Simulation summary

At the EAM (force field) level, Pt<sub>2</sub>CoZr (space group I4/mmm) (remark: without LO-TO splitting) shows a highest phonon wavenumber at q = 0 (without LO–TO splitting) of 231 cm^-1.

At the HSE06 hybrid DFT level, Zr2PtPdAlGa (space group Amm2) shows an electronic DOS in a window of about ±0.4 eV centered on the Fermi energy of 0.490 states/eV per atom.

According to HSE06 hybrid DFT, a copper-for-ruthenium substitution (Cu<sub>Ru</sub>) (site 4 of 10) in CoRu<sub>5</sub>Mo (space group P3m1) (with 10% copper) has an electronic DOS in a window of about ±0.4 eV centered on the Fermi energy of 0.658 states/eV per atom and a maximum spin magnetic moment on a single atom of 2.261 μB.

At the HSE06+D3 level, Sn<sub>2</sub>HfSe<sub>6</sub> (space group R-3) shows a calculated smallest direct gap of 1.263 eV.

At the SevenNet-l3i5 (machine-learned potential) level, CoIr<sub>3</sub>Si<sub>2</sub> (110) (space group Pmc2<sub>1</sub>) (3.5 Å thin film) shows a γ<sub>surf</sub> of 2.41 J/m2.

At the PET-OMAD-S (machine-learned potential) level, AuRhMg<sub>2</sub> (space group Fm-3m) shows a formation energy of -0.50 eV atom⁻¹.

At the DFT (PBEsol) level, ZnGePAs (space group Cc) (remark: doubtful) shows an electron effective mass of 0.06 m₀.

At the DFT (PBEsol) level, CaMgSb2 (space group Pmmn) shows a unit-cell parameter a of 4.363 Å, a cell length b of 4.383 Å and a c of 11.15 Å.

According to HSE12, a neutral Mg vacancy (site 1 of 3) in Mg9In4 (space group I4/m) (39-atom cell) has an electronic DOS in a window of about ±0.4 eV centered on the Fermi energy of 0.331 states/eV per atom.

At the PBEsol+DMFT level, Al<sub>8</sub>Rh (100) (space group I4/mmm) (4.2 Å thin film) shows a largest long-lived d-shell local moment in the paramagnetic state of 0.085 μB, a largest instantaneous d-electron local moment of 1.150 μB and a m*/m<sub>band</sub> of 1.023.

At the DFT (PBEsol) level, InIr<sub>4</sub>Sc<sub>5</sub> (space group P4/mmm) (remark: without LO-TO splitting) shows a highest phonon wavenumber at q = 0 (without LO–TO splitting) of 333 cm^-1.

According to DFT-LDA, TiCuGe (010) (space group Pnma) (5.7 Å thin film) (remark: doubtful: it includes the strain energy of another functional's geometry) has a γ<sub>surf</sub> of 2.20 J/m2.

At the r2SCAN meta-GGA level, Cu<sub>4</sub>Pt<sub>2</sub>Co (100) (space group Immm) (5.3 Å thin film) shows a magnetic moment of 0.34 μB/atom.

According to DFT (PBEsol), an antimony-for-aluminum substitution (Sb<sub>Al</sub>) in zinc-blende aluminium nitride (substitution level 1/27) has an energy of substitution of 7.05 eV.

According to DFT (PBEsol), Ni<sub>2</sub>PtFe<sub>6</sub> (space group C2/m) has an electronic DOS in a window of about ±0.2 eV centered on the Fermi energy of 0.931 states/eV per atom, a spin polarization near the Fermi level of -25.01 % and a maximum spin magnetic moment on a single atom of 2.615 μB.

At the DFT (PBEsol) level, NiPdHf (100) (space group I4mm) (8.2 Å thin film) shows an electronic DOS in a window of about ±0.2 eV centered on the Fermi energy of 0.550 states/eV per atom.

At the optPBE-vdW level, a nickel-for-lithium substitution (Ni<sub>Li</sub>) in RuLi<sub>2</sub>Na<sub>2</sub>O<sub>4</sub> (space group C2/m) (substitution level 1/6) (remark: not the ground state; doubtful: the moment doesn't fit the electron count, so bands are partly filled on this k-mesh) shows a total magnetization of the cell of 5.877 μB and a maximum spin magnetic moment on a single atom of 1.240 μB.

According to r2SCAN meta-GGA, Ta5Nb2MoC8 (space group C2/m) has a unit-cell parameter a of 10.91 Å, a cell length b of 6.301 Å and a c of 6.303 Å.

At the PET-OMAD-S (machine-learned potential) level, ZrNbSb (space group I4/mmm) shows an average volume per atom of 20.4 Å³ per atom.

According to r2SCAN+SOC, Mo<sub>4</sub>W<sub>2</sub>TaTi<sub>2</sub> (space group C2/m) has an electronic DOS in a window of about ±0.2 eV centered on the Fermi energy of 0.736 states/eV per atom.

According to HSE06 hybrid DFT, La<sub>8</sub>Ge<sub>3</sub>AsTe<sub>4</sub> (space group R-3m) has an electronic DOS in a window of about ±0.4 eV centered on the Fermi energy of 0.202 states/eV per atom.

At the r2SCAN meta-GGA level, a neutral Si vacancy (site 1 of 3) in Ca2RhPt3Si4 (space group P-4m2) (40-atom cell, from the pure elements) shows an energy of formation of 1.16 eV.

According to r2SCAN meta-GGA, a (10-10) slab of Ag<sub>6</sub>LaBa<sub>2</sub> (t<sub>film</sub> ≈ 7 Å, surface ∥ parent {11-20}_hex, Hg replacing the outermost Ag) has a calculated E<sub>gap</sub> of 0.00 eV.

According to DFT (PBEsol), a neutral vacant scandium site (Va<sub>Sc</sub>) in ordered Sc<sub>0.25</sub>Ga<sub>0.25</sub>Al<sub>0.5</sub>N (space group Cmmm) (vs. pure elements, 32 atoms/cell) (remark: doubtful) has an energy of formation of 8.26 eV.